First-principles data

formula  space group  system  method  result
(110) NbAu4 surface  I4/m  t_film = 13.5 Å  PBEsol  surface energy γ 1.28 J m⁻²
Mg2GaSbN4  Pmn21  mercury atom occupying a gallium lattice site (Hg(Ga)), sublattice concentration 1/4  PET-OMat-S (machine-learned potential)  substitutional energy 4.03 eV